First-principles data

Calculations on an O atom (bonded to 3 In and 1 Ga; 3.04 Å from the defect) at interstitial H (charge +1; as a hydroxyl; nearest metals Ga at 2.4 Å, In at 2.5 Å, In at 2.7 Å, In at 2.9 Å and In at 3.0 Å) in glassy InGaZnO4 with r2SCAN (remark: not checked against measurements; a learned potential made the glass; without the cell's charged background, about 0.2 eV higher per unit of positive charge; with the core hole its sign may differ) yield an initial-state O 1s binding-energy shift (relative to its element's mean in the defect-free film) of 0.32 eV and an initial-state O 1s binding-energy shift (relative to the same atom without the defect) of 0.20 eV.